DFT results

| crystal | system | method | remark | result |
|---|---|---|---|---|
| an O vacancy in amorphous In-Ga-Zn oxide (In:Ga:Zn = 10:1:1) | mean over samples | DD-PBE0 + transition-state theory with r2SCAN prefactors | a learned potential made the glass; not checked against measurements | log10 of the defect's diffusivity in cm²/s (at 100 °C, Fermi level at the conduction band minimum, with trapping at charge 0) -19.9; log10 of the defect's diffusivity in cm²/s (at 200 °C, Fermi level at the conduction band minimum, with trapping at charge 0) -16.0; log10 of the defect's diffusivity in cm²/s (at 300 °C, Fermi level at the conduction band minimum, with trapping at charge 0) -13.6; log10 of the defect's diffusivity in cm²/s (at 400 °C, Fermi level at the conduction band minimum, with trapping at charge 0) -11.8 |
| interstitial H in non-crystalline In-Hf oxide of metal ratio In:Hf = 5:1 | 155-atom sample no. 5 | r2SCAN + transition-state theory | a learned potential made the glass; the activation energy is too high, to judge by measurements on In-Ga-Zn oxides | log10 of the defect's diffusivity in cm²/s (charge +1, at 100 °C) -14.4; log10 of the defect's diffusivity in cm²/s (charge +1, at 200 °C) -11.8; log10 of the defect's diffusivity in cm²/s (charge +1, at 300 °C) -10.1; log10 of the defect's diffusivity in cm²/s (charge +1, at 400 °C) -8.9 |
| H_i defect in amorphous In-W-Zn oxide, cation ratio In:W:Zn = 3:1:2 | 155-atom sample no. 2 | HSE06 + transition-state theory with r2SCAN prefactors | a learned potential made the glass; the activation energy is too high, to judge by measurements on In-Ga-Zn oxides | log10 of the defect's diffusivity in cm²/s (charge +1, at 100 °C) -15.5; log10 of the defect's diffusivity in cm²/s (charge +1, at 200 °C) -12.6; log10 of the defect's diffusivity in cm²/s (charge +1, at 300 °C) -10.8; log10 of the defect's diffusivity in cm²/s (charge +1, at 400 °C) -9.5 |
| V_O in a-In-Ga-Zn-O (In:Ga:Zn = 1:2:1) | 171-atom sample no. 8 | HISS + transition-state theory with r2SCAN prefactors | a learned potential made the glass; not checked against measurements; corrected for the glass's own relaxation | log10 of the defect's diffusivity in cm²/s (charge +2, at 100 °C) -21.8; log10 of the defect's diffusivity in cm²/s (charge +2, at 200 °C) -17.5; log10 of the defect's diffusivity in cm²/s (charge +2, at 300 °C) -14.7; log10 of the defect's diffusivity in cm²/s (charge +2, at 400 °C) -12.8 |
| V_O defect in amorphous In-Ga oxide, In/Ga = 1/1 | 180-atom sample no. 1 | HISS + transition-state theory with r2SCAN prefactors | a learned potential made the glass; not checked against measurements | log10 of the defect's diffusivity in cm²/s (at 100 °C, Fermi level at the conduction band minimum, with trapping at charge 0) -24.7; log10 of the defect's diffusivity in cm²/s (at 200 °C, Fermi level at the conduction band minimum, with trapping at charge 0) -20.1 |
| interstitial H in amorphous InGaZnO4 of low density (5.53 g/cm³) | 168-atom sample no. 4 | HISS + transition-state theory with r2SCAN prefactors | a learned potential made the glass; the activation energy is too high, to judge by measurements; corrected for the glass's own relaxation | log10 of the defect's diffusivity in cm²/s (charge +1, at 100 °C) -22.0; log10 of the defect's diffusivity in cm²/s (charge +1, at 200 °C) -17.4; log10 of the defect's diffusivity in cm²/s (charge +1, at 300 °C) -14.4; log10 of the defect's diffusivity in cm²/s (charge +1, at 400 °C) -12.3 |
| an O vacancy in amorphous In-Ga-Zn oxide (In:Ga:Zn = 1:4:1) | 174-atom sample no. 2 | HISS + transition-state theory with r2SCAN prefactors | a learned potential made the glass; not checked against measurements | log10 of the defect's diffusivity in cm²/s (charge +2, at 100 °C) -22.8; log10 of the defect's diffusivity in cm²/s (charge +2, at 200 °C) -18.4; log10 of the defect's diffusivity in cm²/s (charge +2, at 300 °C) -15.4; log10 of the defect's diffusivity in cm²/s (charge +2, at 400 °C) -13.3 |
| H_i defect in amorphous In-Ga-Mg oxide, cation ratio In:Ga:Mg = 1:1:1 | 154-atom sample no. 1 | DD-PBE0 + transition-state theory with r2SCAN prefactors | a learned potential made the glass; the activation energy is too high, to judge by measurements on In-Ga-Zn oxides; corrected for the glass's own relaxation | log10 of the defect's diffusivity in cm²/s (at 100 °C, Fermi level at the conduction band minimum, with trapping at charge -1) -29.5; log10 of the defect's diffusivity in cm²/s (at 200 °C, Fermi level at the conduction band minimum, with trapping at charge -1) -22.9; log10 of the defect's diffusivity in cm²/s (at 300 °C, Fermi level at the conduction band minimum, with trapping at charge -1) -18.7; log10 of the defect's diffusivity in cm²/s (at 400 °C, Fermi level at the conduction band minimum, with trapping at charge -1) -15.7 |
| H_i defect in amorphous In-Ga-Zn oxide, cation ratio In:Ga:Zn = 2:3:1 | 174-atom sample no. 3 | DD-PBE0 + transition-state theory with r2SCAN prefactors | a learned potential made the glass; the activation energy is too high, to judge by measurements | log10 of the defect's diffusivity in cm²/s (at 100 °C, Fermi level at the conduction band minimum, with trapping at charge -1) -17.8 |
| V_O in a-In-Ga-Zn-O (In:Ga:Zn = 1:3:6) | 154-atom sample no. 7 | HSE06 + transition-state theory with r2SCAN prefactors | a learned potential made the glass; not checked against measurements; corrected for the glass's own relaxation | log10 of the defect's diffusivity in cm²/s (at 100 °C, Fermi level at the conduction band minimum, with trapping at charge 0) -33.0 |